Computed values

Task: estimate the harmonic transition-state theory on RPBE//rev-vdW-DF2 result for the reaction Ir(MeCp)(chd)* → Ir(MeCp)* + chd* on Ir(211) (chd: 1,3-cyclohexadiene) (remark: an adsorbate's ring lies on the surface, and has nearly left its metal; DFT didn't follow the whole path; an earlier saddle may be higher).
Answer: log10 of the forward rate constant in s⁻¹ (200 °C) 7.3, log10 of the forward rate constant in s⁻¹ (300 °C) 8.3 and log10 of the forward rate constant in s⁻¹ (400 °C) 9.0

Task: estimate the DFT-r2SCAN result for a substitutional Be impurity at the C site in orthorhombic CN$_4$Si$_2$ [No. 41] (remark: this charge state isn't settled).
Answer: distance from the Be atom to its nearest neighbour, N (charge -1) 1.45 Å, displacement of the Be atom from the lattice site (charge -1) 0.26 Å, distance from the Be atom to its nearest neighbour, N (charge -2) 1.47 Å and displacement of the Be atom from the lattice site (charge -2) 0.63 Å

Task: estimate the r²SCAN+rVV10 result for the band of the antisymmetric deformation of CH3 bonded to Si (6 modes per cell) at the reacting site before the step O-SiMe3* + Si2Cl6 → O-Si(SiCl3)Cl2* + SiMe3Cl (earlier: SiMe3(NMe2) binds at O-H and loses NMe2 as HNMe2; SiCl3 = trichlorosilyl) on (101) surface of α-cristobalite SiO$_2$ with 4.9 Q³ silanols/nm² (cell area 1.6 nm²) (remark: not checked against measurements).
Answer: infrared intensity (per cell, field normal to the surface) 9.5 km/mol

Task: estimate the DFT-HSE06 result for a silicon dangling bond backed by two Si and one Ge near the interface of HfO$_2$/SiO$_2$ on Si$_{0.75}$Ge$_{0.25}$(001) biaxially strained to Si (0.4 Å into the Si0.75Ge0.25 from interface 1, the upper (001) face of Si0.75Ge0.25 against SiO2, total charge 0, reaction: Si-H + H2O → Si-OH + H2) (remark: one path at one site in one model; the molecule starts bonded to another atom; not checked against measurements).
Answer: energy of the initial state relative to the neutral passivated site alone and H2O in the gas -1.46 eV

Q: What does r²SCAN ΔSCF give for the N–N complex (N$_{\mathrm{O}}$–N$_{\mathrm{O}}$) in α-quartz GeO$_2$ [No. 152] (charge 0, atom: N with 1 N at 1.50 Å and 2 Ge at 1.85 to 1.86 Å, part of the defect) (remark: such values missed their lab check)?
A: The core-level N 1s binding-energy shift (relative to N on O's site at charge -1) is 3.60 eV, the initial-state part of the N 1s shift (relative to N on O's site at charge -1) is 3.52 eV and the final-state (screening) part of the N 1s shift (relative to N on O's site at charge -1) is 0.08 eV.

Q: What does r²SCAN ΔSCF on HSE06 geometries give for an O atom (bonded to 3 Al at 1.79 to 1.85 Å; 2.6 Å from the defect's centre; 3.0 Å into the amorphous Al2O3 from the interface) at an O vacancy (charge +2; 2.1 Å into the amorphous Al2O3 from the interface) in a stack of a-Al$_2$O$_3$ on a-In$_3$GaZn$_2$O$_8$ (remark: atoms' shifts narrowly missed their lab check; one small model of the interface; includes a wider rearrangement of the stack; atoms move off their sites)?
A: The core-level O 1s binding-energy shift (relative to the mean line inside the amorphous Al2O3 without the defect) is 0.74 eV.

Q: What does r²SCAN molecular dynamics give for one impact of a neutral 25 eV Xe atom on Br/Si(100)-(2×1) (two Br per dimer, one on each atom) (vertical incidence, aimed 0.1 Å from the highest Si, line passing 0.77 Å from an Br at z = +2.1 Å and 0.10 Å from an Si at z = 0 (z up from the top), slab 0 K, depth below the host's top atom, negative above) (remark: one trajectory, not a mean)?
A: The distance from the projectile to its nearest atom (at 66.7 fs) is 2.70 Å, the distance from the projectile to its nearest atom (at 94.6 fs) is 2.70 Å, the distance from the projectile to its nearest atom (at 219.3 fs) is 2.71 Å, the distance from the projectile to its nearest atom (at 345.3 fs) is 3.14 Å, the distance from the projectile to its nearest atom (at 513.3 fs) is 3.31 Å and the distance from the projectile to its nearest atom (at 633.3 fs) is 4.51 Å.

Task: estimate the HSE06 ΔSCF on r²SCAN geometries result for a hydroxyl's O at interstitial H (charge -1; with two electrons trapped on metals) in am-InGaZnO$_4$ (remark: a learned potential made the glass; without the cell's charged background, about 0.2 eV higher per unit of positive charge; some sites may ionize in a larger cell; some sites aren't minima in HSE06; most sites include a lasting rearrangement of the glass; most sites are probably less stable than at charge +1).
Answer: core-level O 1s binding-energy shift (relative to its element's mean in the defect-free film, mean over 64 sites) 1.08 eV, core-level O 1s binding-energy shift (relative to its element's mean in the defect-free film, lowest of 64 sites) -0.04 eV, core-level O 1s binding-energy shift (relative to its element's mean in the defect-free film, highest of 64 sites) 2.22 eV and core-level O 1s binding-energy shift (relative to its element's mean in the defect-free film, mean over the 5 sites where it's bonded to 2 Ga) 1.44 eV

Q: What does DFT-r2SCAN give for an O atom (bonded to 3 Zn; 3.74 Å from the defect) at interstitial H (charge -1; as a hydroxyl; nearest metals Ga at 2.4 Å, Zn at 2.4 Å, Zn at 2.5 Å, Zn at 2.6 Å and Zn at 2.7 Å) in gallium zinc oxide (amorphous, 1 Ga per 2 Zn) (remark: not checked against measurements; a learned potential made the glass; metals trap two of the electrons, and in HSE06 such forms are almost never as stable as charge +1; without the cell's charged background, about 0.2 eV higher per unit of positive charge; with the core hole its sign may differ)?
A: The initial-state O 1s binding-energy shift (relative to its element's mean in the defect-free film) is -0.50 eV and the initial-state O 1s binding-energy shift (relative to the same atom without the defect) is 0.18 eV.

Task: estimate the PBEsol on r²SCAN geometries result for vacancy-assisted Pd migration in cubic RuSi [No. 221] (substitutional on the Si site, paired with V_Si) (remark: the same calculation in r2SCAN missed its lab check; may not be converged with the cell's size).
Answer: activation energy of diffusion at a fixed vacancy concentration 3.35 eV

Task: estimate the DFT-HSE06 result for the Li–P complex (Li$_{\mathrm{Ga}}$–P$_{\mathrm{N}}$) in α-GaN (charge -1, spin 1/2, about C3v symmetry, nucleus: P with 3 Ga at 2.24 Å and 1 Li at 2.37 Å, part of the defect and with the most spin) (remark: the isotropic part lacks core polarization).
Answer: isotropic ³¹P hyperfine coupling a 582 MHz and axial ³¹P hyperfine coupling b (A∥ = a + 2b) 200 MHz

Task: estimate the DFT-r2SCAN result for an extra Be atom in porous organosilicate glass (SiCOH) with two methyl groups to three Si (mean over cells' lowest sites) (remark: not checked against measurements; the glass is a bond-switching model).
Answer: transition level above valence band (+2/0) 2.40 eV